Calculated properties

SrPd2In in R-3m, #166 by HSE06 hybrid DFT -> computed band gap 0.0 eV
Ba3Ga2 in C2/c, #15, (110) surface, 6.1 Å thick film by r2SCAN meta-GGA -> surface energy γ 0.3 J m⁻²
TaWO4 in Cm, neutral W vacancy, 36-atom cell by rev-vdW-DF2 -> near-Fermi-level density of states (DOS, window half-width ≈ 0.4 eV) 0.259 states/eV per atom
PdPt11Te6 in P1, #1, distant pair by DFT (PBEsol) (remark: doubtful: the cells may differ in a second way, such as a distortion that only some of them made, so their differences needn't come from the stated change) -> defect pairing energy (negative when pairing is favourable) -0.007 eV
Hf2Ni4ZnAl in P-3m1 by r2SCAN+rVV10 -> average volume per atom 14 A^3/atom
Mo7Ag in C2/m, #12, Li_Ag center, 1 out of 4 by r2SCAN meta-GGA -> lattice parameter along the a axis 5.458 Å, unit-cell parameter b 8.894 Å, length of lattice vector c 5.469 Å, mean distance between the dopant and its 14 nearest neighbours 2.883 Å, lattice volume change on a per-atom basis -0.837 %
Hf2TiIr2PdZnIn2 in Amm2, #38 by r2SCAN meta-GGA -> near-Fermi-level density of states (DOS, window half-width ≈ 0.4 eV) 0.462 states/eV per atom, E_mix (ref. Ti3Ir2PdZnIn2 and Hf3Ir2PdZnIn2, both Amm2) 7.688 meV/atom
Fe2CrCSn in P4/mmm, #123, Mn_Cr center, 16.7% Mn doping by HSE06 hybrid DFT -> near-Fermi-level density of states (DOS, window half-width ≈ 0.4 eV) 0.268 states/eV per atom, spin polarisation in the vicinity of the Fermi level -4.45 %, net magnetic moment of the simulation cell (spin only) 42.19 Bohr magnetons, maximum local spin moment 3.109 Bohr magnetons